1. (001)-oriented monoclinic HfO2 with an aminated surface of 3.8 NH2 bridges and 3.8 OH bridges per nm², reaction O-H* + MoO2Cl2 → O-MoO2Cl* + HCl at a full inhibitor layer of aniline (bound by aniline + NH2* → C6H6N* + NH3; 3.8 per nm²), 1.06 nm² cell: r2SCAN+rVV10 (remark: not checked against measurements; from a constrained structure, not a true saddle; the slab has a lower form) ΔE‡ relative to the separated reactants 1.02 eV, activation barrier from the adsorbed state 1.63 eV, shift of the transition-state energy by the inhibitor, inhibited less uninhibited surface, each at its best site 1.74 eV
2. clean (110) surface of tungsten, reaction [C3H2N2]H* + HfCl4 → [C3H2N2]HfCl3* + HCl at a full inhibitor layer of imidazole (bound by imidazole → C3H3N2* + ½ H2; 6.1 per nm²), 1.48 nm² cell: optB88-vdW//r2SCAN+rVV10 (remark: not checked against measurements) ΔE‡ relative to the separated reactants 1.17 eV, activation barrier from the adsorbed state 2.30 eV, reaction energy to the adsorbed products, relative to the separated reactants 0.95 eV, reaction energy from the separated reactants to the separated products 1.26 eV
3. bare (100) face of TiN, reaction [C4H9S]* + Ru(acac)2(CO)2 → [C4H9S]Ru(acac)2(CO)* + CO (Ru(acac)2(CO)2 = bis(acetylacetonato)dicarbonylruthenium) at a full inhibitor layer of butanethiol (bound by BuSH → C4H9S* + ½ H2; 5.6 per nm²), 1.78 nm² cell: optB88-vdW//r2SCAN+rVV10 (remark: not checked against measurements; from a constrained structure, not a true saddle; the reference layer relaxed to a lower form) ΔE‡ relative to the separated reactants 6.08 eV, activation barrier from the adsorbed state 6.73 eV
4. clean (10-10) surface of ruthenium, reaction Hf(NMe2)4 → Hf(NMe2)3* + NMe2* (Hf(NMe2)4 = tetrakis(dimethylamido)hafnium) at a full inhibitor layer of (dimethylamino)trimethylsilane (bound by SiMe3(NMe2) → SiC5H14N* + ½ H2; 2.2 per nm²), 0.92 nm² cell: r2SCAN+rVV10 (remark: not checked against measurements; an unconfirmed saddle; r2SCAN+rVV10's magnetism here may be an artefact; the inhibitors move aside, over an unknown barrier) ΔE‡ relative to the separated reactants 1.12 eV, shift of the transition-state energy by the inhibitor, inhibited less uninhibited surface, each at its best site 5.13 eV
5. amorphous SiO2 surface bearing 4.1 OH groups per nm², reaction O-[C5H10F3Si]* + MoO2Cl2 → O-MoOCl2(O[C5H10F3Si])* at a full inhibitor layer of (dimethylamino)dimethyl(3,3,3-trifluoropropyl)silane (bound by SiMe2(C2H4CF3)(NMe2) + H* → SiC5H10F3* + C2H7N; 2.1 per nm²), less one molecule per cell,, 1.45 nm² cell: rev-vdW-DF2//r2SCAN+rVV10 (remark: not checked against measurements; one patch of a glass that a learned potential made; the slab has a lower form) ΔE‡ relative to the separated reactants 1.03 eV, activation barrier from the adsorbed state 1.65 eV, reaction energy to the adsorbed products, relative to the separated reactants -0.43 eV
6. clean (111) surface of copper, reaction HfCp(NMe2)3 → C11H22HfN3* + H* (by C-H scission; HfCp(NMe2)3 = (cyclopentadienyl)tris(dimethylamido)hafnium) at a full inhibitor layer of octylphosphonic acid (bound by OctPO3H2 → PC8H18O3* + ½ H2; 5.4 per nm²), 1.48 nm² cell: rev-vdW-DF2//r2SCAN+rVV10 (remark: not checked against measurements; a surface atom is drawn up, over an unknown barrier; from a constrained structure, not a true saddle; its electronic state is in doubt) ΔE‡ relative to the separated reactants 3.95 eV, activation barrier from the adsorbed state 4.46 eV, shift of the transition-state energy by the inhibitor, inhibited less uninhibited surface, each at its best site 4.30 eV